| Formula | Space group | Case | Functional | Remark | N(E) within ~0.2 eV of E_F [states/eV per atom] |
|---|---|---|---|---|---|
| trigonal GeSb₂Te₄ | - | (101̄1)-oriented surface, t_film = 7.5 Å | GGA-PBE | doubtful | 0.615 |
| V₂AlC MAX phase | P6₃/mmc | (112̄0)-oriented surface, t_film = 7.2 Å | r²SCAN | - | 0.624 |
| tungsten aluminum nitride (WAlN₂) | P3m1 | (112̄0)-oriented surface, t_film = 4.5 Å | GGA-PBE | - | 0.247 |
| B1 LaSe | - | (110)-oriented surface, t_film = 12.7 Å | DFT-LDA | - | 0.531 |
| Ti4NbN5 | I4/m | (100) surface, 10.2 Å film | GGA-PBE | - | 0.432 |
| titanium sulfide (TiS) | P6̄m2 | - | DFT-LDA | doubtful | 0.198 |
| Ti4O5 | I4/m | - | r2SCAN+D3(BJ)-ATM | - | 0.411 |
| strontium silicide (SrSi) | - | (100)-cut slab, t ≈ 9 Å, outermost Sr atoms replaced with Ca | GGA-PBE | - | 0.753 |